Simulation summary

formula & system & functional & remark & shortest bond from adsorbate C to surface Ir [Å] \\
\hline
CoCp(CO)2 adsorbed on bare Ir(111) & coverage 0.98 per nm², intact & rev-vdW-DF2 & partly dissociated, with a bond stretched by over 18%; at best metastable, as a reacted form is lower in r2SCAN+rVV10 & 1.93 \\